Calculations on the complex formed by C at the N position and C at the Si position in beta-trisilicon tetranitride in P63/m (net charge +1, on the nitrogen lattice site with 3 N–Si bonds of 1.73 Å) with DFT-r2SCAN (remark: such values missed their lab check) yield an initial-state N 1s core-level binding energy shift relative to the pristine crystal for an atom 3.5 Å from the defect center of 0.40 eV, an initial-state N 1s core-level binding energy shift relative to the pristine crystal for an atom 3.7 Å from the defect center of 0.50 eV and an initial-state N 1s core-level binding energy shift relative to the pristine crystal for an atom 4.2 Å from the defect center of 0.77 eV.